First-principles data

| Crystal | Space group | Method | Elastic shear modulus [GPa] | Elastic modulus [GPa] |
|---|---|---|---|---|
| CsGeB3O7 | Pna21 | r²SCAN | 20 | 50 |
| Ga12Ru | Im-3m | r²SCAN | 58 | 142 |
| Bi2Ir | P21/c | r2SCAN+rVV10 | 58 | 147 |
| CrScOTe2 | P-1 | r²SCAN | 15 | 38 |
| RuSc2Si2 | C2/m | r²SCAN | 76 | 190 |
| AlPtLu | P-62m | r²SCAN | 44 | 117 |
| PbLi2GeS4 | I-42m | r²SCAN | 20 | 51 |
| Sn4Y5 | Cmce | r²SCAN | 28 | 73 |
| Zn6Sr5 | Cmmm | r²SCAN | 11 | 29 |
| HgAu2Mg3 | P4/mmm | r²SCAN | 31 | 81 |
| Al2NiGd | Cmcm | r²SCAN | 54 | 135 |
| Hf2AsTe2 | R-3m | r2SCAN+rVV10 | 28 | 70 |
| VTi2O5 | C2/c | r2SCAN+U | 86 | 223 |
| FeCuBi2O6 | R3 | r2SCAN+U | 57 | 148 |
| V2Ti3Si3 | P63/mcm | r²SCAN | 109 | 267 |
| PtScSi2 | Pnma | r²SCAN | 68 | 176 |
| antifluorite potassium oxide | Fm-3m | r2SCAN+rVV10 | 16 | 40 |
| La3B2N4 | Immm | r2SCAN+rVV10 | 81 | 206 |
| TlBS3 | P21/c | r²SCAN | 11 | 29 |
| Rb3In2Bi3 | Cmcm | r2SCAN+rVV10 | 11 | 27 |
| Sn3Pb3Zr10 | P-62m | r²SCAN | 52.2 | 135 |
| Fe3AlSi2 | P-3m1 | r²SCAN | 156 | 387 |
| CuGeAsTe | R3m | r2SCAN+rVV10 | 21 | 58 |
| Ba2Ga2O5 | Pbca | r²SCAN | 30 | 81 |